compound, space group, method, magnitude of the Ni quadrupole coupling constant [MHz], highest pure quadrupole resonance frequency of nickel [MHz], zz component of the In electric-field-gradient tensor in its principal axis system [×10²¹ V/m²], quadrupole asymmetry parameter for indium, magnitude of the In quadrupole coupling constant [MHz], highest pure quadrupole resonance frequency of indium [MHz]
Sr3NiIn3Ge2, P-62m, r²SCAN, 13.6, 6.79, -10.0, 0.12, 187, 31.2